DFT results

When Sr-doped polar orthorhombic HfO₂ (Pca2₁) with Sr on 3.12% of cation sites and charge-compensating vacancies on 1.56% of O sites (coherent with the (001) plane of the polar phase at +2% biaxial strain, in its own most stable orientation, one SQS supercell (Hf₃₁SrO₆₃)) is calculated with r²SCAN+rVV10, the Sr effective coordination number is 6.2, the mean Sr bond length is 2.449 Å, the Hf effective coordination number is 6.6, the mean Hf bond length is 2.135 Å, the O effective coordination number is 3.3 and the mean O bond length is 2.136 Å.
When Sr-doped polar orthorhombic Hf₀.₅Zr₀.₅O₂ (Pca2₁) with Sr on 3.12% of cation sites and charge-compensating vacancies on 1.56% of O sites (coherent with the (111) plane of the polar phase at +2% biaxial strain, in its own most stable orientation, one SQS supercell (Zr₁₆Hf₁₅SrO₆₃)) is calculated with r²SCAN+rVV10, the Sr effective coordination number is 6.3, the mean Sr bond length is 2.456 Å, the Hf effective coordination number is 6.6, the mean Hf bond length is 2.138 Å, the Zr effective coordination number is 6.5 and the mean Zr bond length is 2.150 Å.
We ran r²SCAN+rVV10 on antipolar orthorhombic (Pbca) ZrO2 with Sr on 6.25% of the cation sites and compensating vacancies on 3.12% of the O sites (clamped to the polar phase's (111) plane at +2% biaxial strain, in its own lowest orientation, one quasi-random Zr30Sr2O62 cell) and found that its Sr effective coordination number is 7.2, its mean Sr bond length is 2.540 Å, its Zr effective coordination number is 6.5, its mean Zr bond length is 2.148 Å, its O effective coordination number is 3.2 and its mean O bond length is 2.150 Å.